Computed values

Crystal & Symmetry & Functional & Isochoric specific heat at 298 K [J/(g K)] \\
\hline
BaSrGeO$_{4}$ & #19 & DFT-r2SCAN & 0.392 \\
CsBa2Br5 & P21/c & r2SCAN+rVV10 & 0.244 \\
ZnAl$_{2}$GeN$_{4}$ & #121 & DFT-r2SCAN & 0.523 \\
BaLa2Cr2O7 & I4/mmm & r2SCAN+U & 0.384 \\
NbNiGa & F-43m & DFT-r2SCAN & 0.310 \\
yttrium magnesium chromium sulfide YMg$_{2}$Cr$_{3}$S$_{8}$ & #166 & DFT-r2SCAN & 0.562 \\
indium chloride InCl$_{2}$ & #52 & r2SCAN+rVV10 & 0.383 \\
CuSeO4·H2O & P-1 & DFT-r2SCAN & 0.628 \\
lutetium vanadium oxide LuVO$_{3}$ & #62 & r2SCAN+U & 0.349 \\
CuAlTeSe & #9 & DFT-r2SCAN & 0.312 \\
barium iron scandium oxide Ba$_{2}$FeScO$_{5}$ & #11 & r2SCAN+U & 0.410 \\
Cd$_{2}$GeSiAs$_{4}$ & #82 & r2SCAN+rVV10 & 0.295 \\
TlTbP$_{2}$Se$_{6}$ & #4 & r2SCAN+rVV10 & 0.255 \\
potassium sodium cerium oxide K$_{2}$Na$_{2}$CeO$_{4}$ & #12 & DFT-r2SCAN & 0.602 \\
magnesium vanadium oxide MgV$_{2}$O$_{6}$ & #12 & DFT-r2SCAN & 0.724 \\
Tl$_{6}$SI$_{4}$ & #128 & r2SCAN+rVV10 & 0.154 \\
SrBr2 & Pnma & r2SCAN+rVV10 & 0.296 \\
scandium gallium oxide ScGaO$_{3}$ & #148 & DFT-r2SCAN & 0.580 \\
Cs2Y2PaSe6 & C2/m & r2SCAN+rVV10 & 0.232 \\
LiSrFeF6 & P21/c & r2SCAN+U & 0.721 \\
barium tetragermanate-type BaSi$_{4}$O$_{9}$ & #150 & DFT-r2SCAN & 0.545 \\
strontium manganese tin oxide Sr$_{2}$Mn$_{2}$SnO$_{8}$ & #12 & r2SCAN+U & 0.464 \\
clinopyroxene SrMnGe$_{2}$O$_{6}$ & - & r2SCAN+U & 0.495 \\
beryllium sulfide BeS & #136 & DFT-r2SCAN & 0.891 \\